{"formula": "calcium molybdate (CaMoO4)", "sg": "#88", "case": "(001) surface plane, 8.3 Å thick", "xc": "GGA-PBE", "electron affinity [eV]": 3.82}
{"formula": "Al2InGa3Sb6", "sg": "Cm", "case": "(010) surface, 19.7 Å film", "xc": "r²SCAN", "electron affinity [eV]": 4.03}
{"formula": "zinc-blende GaP", "sg": "F-43m", "case": "(110) surface, 11.7 Å film", "xc": "DFT-LDA", "electron affinity [eV]": 4.42, "experimental value": "electron affinity 3.45 eV (single crystal, (110) face, cleaved surface, approximate preliminary value, photoemission)"}
{"formula": "cubic cesium hexafluoroaluminate(110) surface", "sg": "#225", "case": "13.0 Å thick", "xc": "PBE0@PBE", "electron affinity [eV]": 0.92}
{"formula": "Ga2SeS", "case": "neutral Se vacancy in a sheet, 36-atom cell", "xc": "r²SCAN", "remark": "doubtful", "electron affinity [eV]": 4.49}
{"formula": "BiSb3SeTe5", "sg": "#8", "case": "freestanding sheet, 1 layer thick", "xc": "r2SCAN+rVV10", "electron affinity [eV]": 4.25}
{"formula": "cadmium zinc telluride (CdZnTe2)", "sg": "#156", "case": "(11-20) surface plane, 6.8 Å thick", "xc": "PBE+D3(BJ)", "electron affinity [eV]": 3.24}
{"formula": "Sn2GeSi(11-20) surface", "sg": "#160", "case": "film thickness: 8.6 Å, termination: H", "xc": "GGA-PBEsol", "electron affinity [eV]": 3.61}
{"formula": "chalcopyrite AlGaP2(110) surface", "case": "3.9 Å thick", "xc": "r2SCAN+D3(BJ)", "electron affinity [eV]": 3.69}
{"formula": "Al3GaN3P(11-20) surface", "sg": "#156", "case": "6.6 Å thick", "xc": "GGA-PBE", "electron affinity [eV]": 3.47}
{"formula": "beta-Y2Si2O7", "sg": "C2/m", "case": "(110) surface, 10.7 Å film", "xc": "DFT-LDA", "electron affinity [eV]": 2.22}
{"formula": "ZnSnSeTe(11-20) surface", "sg": "#160", "case": "8.1 Å thick", "xc": "GGA-PBE", "electron affinity [eV]": 3.83}